tetragonal cadmium tin phosphide (space group #122), at the lattice parameters of ZnSnP2 by DFT (r2SCAN) -> computed smallest direct gap 1.458 eV [expt.: unstrained CdSnP2 (chalcopyrite, I-42d): band gap = 1.17 eV (direct, lowest interband transition A)]